DFT results

CaPdGe in P2_1/c, no. 14 by MS0 => density of states within about 0.4 eV of the Fermi level 0.380 states/eV per atom
BaAg2SnSe3Te in P1, no. 1 by vdW-DF2 (remark: doubtful: the gap is so narrow that the bands may be inverted) => mean electron effective mass 0.24 electron masses